formula & symmetry & system & functional & net unpaired spin inside the atomic Voronoi polyhedron [electrons] \\
\hline
diamond cubic Si & Fd-3m & Sb on Si's site next to interstitial C, charge 0, spin 1/2, about Cs symmetry, nucleus: Si with 3 Si at 2.35 to 2.37 Å and 1 Sb at 2.66 Å, 5.86 Å from the atom with the most spin & DD-PBE0 on HSE06 geometries & 0.090 \\